formula  symmetry  case  method  result  lab value
ordered MgTe$_{0.25}$Se$_{0.75}$  #221  (111) plane strained biaxially by -1%  r2SCAN meta-GGA  wavenumber of the lowest-lying optical phonon at the Brillouin zone centre (negative if imaginary) 63.37 cm^-1  -
GeSiCSn  R3m  -  PET-OMat-S (machine-learned potential)  wavenumber of the lowest-lying optical phonon at the Brillouin zone centre (negative if imaginary) 90.13 cm^-1  -
HfV$_3$P$_2$  #107  (110) plane strained biaxially by -0.75%  HSE06 hybrid DFT  wavenumber of the lowest-lying optical phonon at the Brillouin zone centre (negative if imaginary) 118.8 cm^-1  -
Ga2AlBP4  P3m1  +3% biaxial strain in the (10-10) plane  GFN1-xTB (tight binding)  wavenumber of the lowest-lying optical phonon at the Brillouin zone centre (negative if imaginary) 65.33 cm^-1  -
LaCuO$_2$  #51  -  r2SCAN meta-GGA  wavenumber of the lowest-lying optical phonon at the Brillouin zone centre (negative if imaginary) -77.78 cm^-1  -
Ti4IrAg  P4/mmm  -  DFT (PBEsol)  wavenumber of the lowest-lying optical phonon at the Brillouin zone centre (negative if imaginary) 86.97 cm^-1; ρ$_{ab}$ (phonon-limited, 300 K) 20.30 μΩ·cm; ρ$_{ph}$(300 K) along c 32.61 μΩ·cm; electron-phonon coupling constant λ 0.246; electron mean free path λ (300 K) 7.922 nm  -
CuGaW$_2$O$_6$  #146  -  r2SCAN meta-GGA  wavenumber of the lowest-lying optical phonon at the Brillouin zone centre (negative if imaginary) -231.1 cm^-1  -
Hf2SiGeO8  I-4m2  -  DFT-LDA  wavenumber of the lowest-lying optical phonon at the Brillouin zone centre (negative if imaginary) 95.04 cm^-1  -
ordered In$_{0.5}$Al$_{0.5}$P  #160  -  HSE06 hybrid DFT  wavenumber of the lowest-lying optical phonon at the Brillouin zone centre (negative if imaginary) 50.66 cm^-1  -
PdZr2  I4/mcm  -  HSE06 hybrid DFT  wavenumber of the lowest-lying optical phonon at the Brillouin zone centre (negative if imaginary) 108.3 cm^-1  -
Fr2Cs3RbH6  Cm  -  DFT (PBEsol)  wavenumber of the lowest-lying optical phonon at the Brillouin zone centre (negative if imaginary) 28.22 cm^-1; average high-frequency dielectric constant 3.419; polarization-averaged long-wavelength refractive index 1.849  -
Pb$_3$CdS$_2$Se$_2$  #160  -  SevenNet-0 (machine-learned potential)  wavenumber of the lowest-lying optical phonon at the Brillouin zone centre (negative if imaginary) 31.07 cm^-1  -
CaAg$_2$GeS$_4$  #23  -  SevenNet-0 (machine-learned potential)  wavenumber of the lowest-lying optical phonon at the Brillouin zone centre (negative if imaginary) 47.77 cm^-1  -
YAgSSe  #35  uniaxial strain ε = +1.5% along [010]  r²SCAN+D3(BJ)-ATM  wavenumber of the lowest-lying optical phonon at the Brillouin zone centre (negative if imaginary) 32.45 cm^-1  -
Cd4SnTe5  R-3m  -  DFT (PBEsol)  wavenumber of the lowest-lying optical phonon at the Brillouin zone centre (negative if imaginary) 31.26 cm^-1  -
AlSCl  #156  +1.5% strain along [1-100], no Poisson relaxation  HSE06+D3  wavenumber of the lowest-lying optical phonon at the Brillouin zone centre (negative if imaginary) 80.57 cm^-1  -
ordered In$_{0.5}$Al$_{0.5}$P$_{0.75}$As$_{0.25}$  #160  +2% strain along [0001], no Poisson relaxation  DFT (PBEsol)  wavenumber of the lowest-lying optical phonon at the Brillouin zone centre (negative if imaginary) 42.15 cm^-1  -
ordered Ba$_{0.25}$Sr$_{0.5}$Ca$_{0.25}$O  #65  -2.4% (001) biaxial strain, out-of-plane dimension fixed  DFT (PBEsol)  wavenumber of the lowest-lying optical phonon at the Brillouin zone centre (negative if imaginary) 86.63 cm^-1; average high-frequency dielectric constant 4.085; polarization-averaged long-wavelength refractive index 2.021  -
Ga$_4$Al$_3$P$_3$Sb$_4$  #160  -  DFT (PBEsol)  wavenumber of the lowest-lying optical phonon at the Brillouin zone centre (negative if imaginary) 30.31 cm^-1  -
ordered Sc$_{0.5}$Al$_{0.5}$N  #31  -  r2SCAN meta-GGA  wavenumber of the lowest-lying optical phonon at the Brillouin zone centre (negative if imaginary) 173.0 cm^-1; mean κ$_{lat}$ (T = 300 K) 51.73 W/m·K; average κ$_L$ at room temperature (isotopically pure) 51.76 W/m·K  -
MoO$_3$ (molybdic oxide)  #173  (10-10) plane strained biaxially by -2.4%  DFT (PBEsol)  wavenumber of the lowest-lying optical phonon at the Brillouin zone centre (negative if imaginary) 157.7 cm^-1; average high-frequency dielectric constant 6.937; polarization-averaged long-wavelength refractive index 2.634  unstrained MoO3 (Pnma): electronic permittivity = 5 (300 K, average over directions), refractive index = 2.3
Cs$_2$YbCl$_4$  #139  +1.5% (001) biaxial strain, out-of-plane dimension fixed  DFT (PBEsol)  wavenumber of the lowest-lying optical phonon at the Brillouin zone centre (negative if imaginary) 34.43 cm^-1  -
VSTe  P3m1  -  rVV10  wavenumber of the lowest-lying optical phonon at the Brillouin zone centre (negative if imaginary) 19.12 cm^-1  -
HfTaNbC$_2$  #44  (001) plane strained biaxially by -2%  DFT (PBEsol)  wavenumber of the lowest-lying optical phonon at the Brillouin zone centre (negative if imaginary) 131.4 cm^-1  -